We ran r2SCAN+rVV10 on SrCaIrZn [R3m] and found that its 5d-projected electron count per Ir site in the occupied bands is 8.8, its occupied Ir 5d band centre relative to EF is -2.08 eV, its 3d-projected electron count per Zn site in the occupied bands is 10 and its occupied Zn 3d band centre relative to EF is -7.26 eV.
When Ni3(PO4)2·8H2O [C2/m, monoclinic] is calculated with r2SCAN+U+rVV10, the 3d-projected electron count per Ni site in the occupied bands is 8.2, the normalized first moment of the occupied Ni 3d projected density of states about the VBM is -2.22 eV, the 1s-projected electron count per H site in the occupied bands is 0.4, the normalized first moment of the occupied H 1s projected density of states about the VBM is -7.50 eV, the 3p-projected electron count per P site in the occupied bands is 1.1 and the normalized first moment of the occupied P 3p projected density of states about the VBM is -5.30 eV.
When AlVNb2B8 [P6/mmm, hexagonal] is calculated with r²SCAN, the 2p-projected electron count per B site in the occupied bands is 2.6 and the occupied B 2p band centre relative to EF is -6.02 eV.
When C13H14N2O4S2 [P21, monoclinic] is calculated with r2SCAN+rVV10, the 2p-projected electron count per N site in the occupied bands is 4.3, the normalized first moment of the occupied N 2p projected density of states about the VBM is -4.62 eV, the 3p-projected electron count per S site in the occupied bands is 1.5 and the normalized first moment of the occupied S 3p projected density of states about the VBM is -6.94 eV.
We ran r2SCAN+rVV10 on PdMoN4H12O4 [I41/amd, tetragonal] and found that its 2p-projected electron count per N site in the occupied bands is 4.3, its normalized first moment of the occupied N 2p projected density of states about the VBM is -5.59 eV, its 1s-projected electron count per H site in the occupied bands is 0.4 and its normalized first moment of the occupied H 1s projected density of states about the VBM is -6.78 eV.
When AlPt3 [I4/mcm, tetragonal] is calculated with r²SCAN, the 5d-projected electron count per Pt site in the occupied bands is 9.0, the occupied Pt 5d band centre relative to EF is -3.55 eV, the 3p-projected electron count per Al site in the occupied bands is 2.1 and the occupied Al 3p band centre relative to EF is -4.95 eV.
We ran r²SCAN on Cu3RuSr2Ge4 [P-4m2, tetragonal] and found that its 4p-projected electron count per Ge site in the occupied bands is 3.2 and its occupied Ge 4p band centre relative to EF is -3.07 eV.
When Ba(SeH)F [Amm2] is calculated with r²SCAN, the 2p-projected electron count per F site in the occupied bands is 5.8 and the normalized first moment of the occupied F 2p projected density of states about the VBM is -3.76 eV.
When PuBi3K3S8 [R-3m, rhombohedral] is calculated with r2SCAN+rVV10, the 3p-projected electron count per K site in the occupied bands is 6.0, the normalized first moment of the occupied K 3p projected density of states about the VBM is -13.11 eV, the 6s-projected electron count per Bi site in the occupied bands is 2.0, the normalized first moment of the occupied Bi 6s projected density of states about the VBM is -9.51 eV, the 6p-projected electron count per Bi site in the occupied bands is 2.1 and the 6d-projected electron count per Pu site in the occupied bands is 2.4.
We ran r²SCAN on WVNbTi [F-43m, cubic] and found that its 3d-projected electron count per Ti site in the occupied bands is 2.8, its occupied Ti 3d band centre relative to EF is -1.63 eV, its 4d-projected electron count per Nb site in the occupied bands is 4.5, its occupied Nb 4d band centre relative to EF is -1.97 eV, its 3d-projected electron count per V site in the occupied bands is 3.8 and its occupied V 3d band centre relative to EF is -1.66 eV.
When SnCu5Pt6 [Cmmm, orthorhombic] is calculated with r²SCAN, the 5d-projected electron count per Pt site in the occupied bands is 9.1, the occupied Pt 5d band centre relative to EF is -3.17 eV, the 3d-projected electron count per Cu site in the occupied bands is 9.7, the occupied Cu 3d band centre relative to EF is -2.37 eV, the 5s-projected electron count per Sn site in the occupied bands is 1.4 and the occupied Sn 5s band centre relative to EF is -8.66 eV.
We ran r2SCAN+rVV10 on C6H9NO6 [Cc, monoclinic] and found that its 2p-projected electron count per N site in the occupied bands is 3.2 and its normalized first moment of the occupied N 2p projected density of states about the VBM is -6.68 eV.